Simulation summary

| Compound | Symmetry | Method | Linear dichroism at the C 1s absorption edge [Mb] | Energy of the first C K-edge peak below the conduction band minimum (BSE) [eV] |
|---|---|---|---|---|
| CdCN2 (cadmium carbodiimide) | R-3m | BSE on r2SCAN | 18.30 | 2.1 |
| otavite (CdCO3) | R-3c | BSE on r2SCAN | 26.10 | 3.6 |
| (CS2)(S12) | R-3m | BSE on r2SCAN | 17.60 | 3.7 |